Meep, on r2SCAN run on O3TiZr2 (#189), gap: HSE06, wavelength: 365, period: 100, width: 30, height: 150 finished: extinction ratio of the wire-grid polarizer at 365 nm = 26.3 dB, wire grid polariser transmission at 365 nm = 67 %